* Hg4TiGeSe8 [C2, no. 5], neutral Hg-site vacancy (site 2 of 3), 28-atom cell: HSE03 calculated largest eigenvalue gap in the neighborhood of the Fermi level 1.231 eV, calculated energy gap between occupied and unoccupied states 1.231 eV
* NiFe [R-3m]: r2SCAN DOS near E_F (about ±0.4 eV) 0.825 states/eV per atom, spin polarisation in the vicinity of the Fermi level -68.30 %, largest atomic spin magnetic moment 2.831 μB [experiment: Fe0.5Ni0.5 (alloy, Fm-3m): ordered moment 2.6 μB (for Fe, neutron diffraction and magnetometry)]
* ZrTiPt2Te8 [P2/m, no. 10], Bi substitutional on Te (site 2 of 4), 6.25% Bi: rSCAN DOS near E_F (about ±0.4 eV) 0.420 states/eV per atom
* rhombohedral Bi2Se3 [R-3m], sheet, 1 layer: r2SCAN+D3(BJ) avg. NN distance r_NN 2.894 Å, thickness t measured between outermost atomic centres 7.005 Å, a-axis length 4.130 Å